DFT results

With ωB97X-D3(BJ), we obtain for gaseous OsS2 (name: osmium disulfide) a Hirshfeld partial charge on osmium of 0.19 e, a Hirshfeld atomic charge of each S of -0.09 e, a Hirshfeld spin on Os of 1.52 and a spin population (Hirshfeld) of each sulfur atom of 0.24.